Within r2SCAN+D3(BJ), SnTi4GeAs2Te4 (I-42m) (at a pressure of 3 GPa) is found to have a density of states within about 0.4 eV of the Fermi energy of 0.469 states/eV per atom. Within PET-OMat-S (machine-learned potential), beta-cristobalite SiO2 (I-42d) (+2.4% shear, axes [110] and [001]) is found to have a strain energy of 0.970 meV per atom and a shear stress of 0.781 GPa. Within DFT (r2SCAN), CdGa4P4S (R3m) is found to have a lattice parameter a of 3.885 Å, a lattice constant c of 48.46 Å, a ρ of 4.305 g/cc and an average nearest-neighbour interatomic distance of 2.368 Å. WC-type NbN (+1.2% shear, axes [11-20] and [0001]) was studied in MACE-MPA-0 (machine-learned potential) (remark: without LO-TO splitting), where its ω_max(Γ) equals 550 1/cm. Within DFT (r2SCAN), Al2Pt2LaSc (P-3m1) (at a pressure of 4 GPa) is found to have a density of states within about 0.2 eV of the Fermi energy of 0.640 states/eV per atom. Within Stillinger-Weber (force field), Zn5S3Te2 (C2) is found to have a bulk modulus K of 88 GPa. Within DFT-PBEsol, W3MoO8 (Pm-3m) (remark: doubtful: the cell and its end members may not have kept one structure) is found to have a ΔH_mix relative to MoO2 (Fm-3m) and WO2 (Fm-3m) of -83.82 meV per atom. Within G0W0+BSE, KO (C2/m) is found to have a lowest direct exciton binding energy of 2.386 eV and an EX (lowest bright state) of 3.799 eV. Within HSE06+BSE, HfMg2O4 (C2/m) (-2.25% (100) biaxial strain, out-of-plane dimension fixed) is found to have a lowest direct exciton binding energy of 0.601 eV, an EX (lowest bright state) of 5.113 eV and a refractive index at λ = 589 nm from the Bethe–Salpeter equation of 1.891. Pt2PdFe (P4/mmm) (+1.5% strain along [110], no Poisson relaxation) was studied in LDA+SOC, where its density of states within about 0.2 eV of the Fermi energy equals 1.216 states/eV per atom, its maximum atom-resolved spin moment equals 3.089 μB and its magnitude of the largest atomic orbital magnetic moment equals 0.089 μB. Within DFT (r2SCAN), GaCu2ScO4 (P-3m1) (remark: doubtful: two programs disagree under PBEsol) is found to have an average κL at 300 K of 16.96 W m-1 K-1, a lattice thermal conductivity κ⊥ (normal to c) at 300 K of 13.45 W m-1 K-1 and a direction-averaged lattice contribution to the thermal conductivity at 300 K with every element isotopically pure of 17.22 W m-1 K-1. Within DFT (r2SCAN), BaCu2HfS4 (I222) (+1.2% uniaxial strain along [100]) is found to have a lowest zone-center optical phonon frequency (negative if imaginary) of 30.19 1/cm, a relative permittivity εr (electronic contribution, averaged over directions) of 5.869 and an orientationally averaged refractive index in the long-wavelength limit of 2.423. Sn2InAu (P4mm) was studied in PET-OMAD-S (machine-learned potential), where its lowest zone-center optical phonon frequency (negative if imaginary) equals 29.68 1/cm. CdB2SiO6 (R-3) was studied in DFT-PBEsol, where its hole effective mass mh* harmonically averaged over directions equals 1.660 mₑ, its shear modulus (VRH average) equals 80.46 GPa, its modulus of elasticity (Hill average) equals 208.7 GPa, its c11 equals 406.0 GPa and its c12 equals 130.5 GPa. Within hybrid DFT (HSE06), Pt2Ru (Immm) is found to have a density of states within about 0.2 eV of the Fermi energy of 1.074 states/eV per atom and an average electron speed at the Fermi level of 4.098 10⁵ m/s. HfAg3NaSe4 (P-43m) was studied in DFT-PBEsol, where its lowest zone-center optical phonon frequency (negative if imaginary) equals 37.68 1/cm, its relative permittivity εr (electronic contribution, averaged over directions) equals 5.805, its orientationally averaged refractive index in the long-wavelength limit equals 2.409 and its signed birefringence (nε − nω) equals 0.000. AlCuRhTi (F-43m) was studied in BEEF-vdW, where its density of states within about 0.2 eV of the Fermi energy equals 0.857 states/eV per atom, its average electron speed at the Fermi level equals 2.673 10⁵ m/s, its shear modulus (VRH average) equals 50.83 GPa, its modulus of elasticity (Hill average) equals 137.5 GPa, its c11 equals 187.1 GPa and its c12 equals 140.1 GPa. Within EAM (force field), AuPd2Pt (P4/mmm) is found to have a bulk modulus K of 214 GPa. Zn2LiNaRb2O4 (Cm) was studied in DFT-PBEsol, where its formation energy equals -1.41 eV atom⁻¹. Within DFT (r2SCAN), SnBaF6 (Fm-3m) (-0.8% (001) biaxial strain) is found to have an atomic volume of 23.4 Å^3/atom. Within DFT-PBEsol, Zn2MgAsClI2 (Pm) is found to have an εs of 8.7. Within PET-MAD-S 1.6 (machine-learned potential), CdBe2Se2Te (Cmc2_1) is found to have a lowest zone-center optical phonon frequency (negative if imaginary) of 50.64 1/cm. Within optPBE-vdW, TeS (P1) is found to have an atomic volume of 29.9 Å^3/atom. Within PET-OMAD-S (machine-learned potential), Zn2Hg2CdTe5 (R3m) is found to have an atomic volume of 31.9 Å^3/atom. Within PET-MAD-S 1.6+D3(BJ) (machine-learned potential), ScGaAl2N4 (P-42m) (+0.5% biaxial strain in the (001) plane) is found to have an atomic volume of 11.6 Å^3/atom. Within PET-OMat-S (machine-learned potential), CoAlCa2O5 (P1) (remark: not the ground state) is found to have an atomic volume of 11.9 Å^3/atom. MoHfGe (Pnma) (+3% (100) biaxial strain) was studied in r2SCAN+SOC, where its density of states within about 0.4 eV of the Fermi energy equals 0.433 states/eV per atom. Within DFT-PBEsol, PbLi2F6 (P-31m) is found to have a me* of 0.84 mₑ. PdNaCsH2 (R3m) was studied in AM05, where its calculated band gap Eg equals 1.89 eV. Within DFT-PBEsol, ZnPt3V2 (P4/mmm) is found to have a lowest zone-center optical phonon frequency (negative if imaginary) of 67.05 1/cm, an ab-plane electron-phonon resistivity at 300 K of 15.56 micro-ohm cm, a phonon-limited electrical resistivity ρc at 300 K of 16.18 micro-ohm cm, an electron-phonon interaction constant lambda of 0.339 and a mean free path of electrons at 300 K of 7.686 nm. Within rSCAN, Al4P2AsSb (Amm2) (+1.5% (001) biaxial strain) is found to have an atomic volume of 23.5 Å^3/atom. Zn2Co (P-3m1) was studied in DFT (r2SCAN), where its lowest zone-center optical phonon frequency (negative if imaginary) equals 93.46 1/cm.